First-principles data

LaSb (P4/mmm)
functional: rSCAN
remark: doubtful: it includes the strain energy of another functional's geometry
energy per atom referenced to the Pm-3m structure: -18.23 meV atom⁻¹

cubic SrHfO3 (Pm-3m), started as Pmmm
functional: SevenNet-0 (machine-learned potential)
energy per atom referenced to the Pm-3m structure: 0.00 meV atom⁻¹

trinickel aluminide (Cmmm)
functional: LDA+SOC
remark: doubtful: it includes the strain energy of another functional's geometry
energy per atom referenced to the Pm-3m structure: 69.97 meV atom⁻¹

UAs (Fm-3m)
functional: HSE06
remark: doubtful
energy per atom referenced to the Pm-3m structure: -254.5 meV atom⁻¹

CsPbBr3 (Amm2)
functional: r2SCAN
remark: doubtful: it includes the strain energy of another functional's geometry
energy per atom referenced to the Pm-3m structure: -7.40 meV atom⁻¹

Cl3CsGa (Fm-3m)
functional: r2SCAN+D3(BJ)
remark: doubtful: it includes the strain energy of another functional's geometry
energy per atom referenced to the Pm-3m structure: -48.93 meV atom⁻¹